Formula & Theory & Remark & log10 of the forward rate constant in s⁻¹ at 200 °C & log10 of the forward rate constant in s⁻¹ at 300 °C & log10 of the forward rate constant in s⁻¹ at 400 °C & log10 of the site-normalized backward rate constant in s⁻¹ at unit coverages, 300 °C & log10 of the reaction probability per incident gas molecule at 300 °C \\
\hline
the reaction Si(CH3)3(OC(CH3)(CHC(CH3)(O)))* → Si(CH3)2(OC(CH3)(CHC(CH3)(O)))* + CH3* on Mo(110) & harmonic transition-state theory on r2SCAN+rVV10//rev-vdW-DF2 & the same calculation in rev-vdW-DF2 missed its lab check on barriers; it probably has a faster way to split; only an estimate, as no saddle converged & 8.7 & 9.3 & 9.7 & 2.1 & 0.0 \\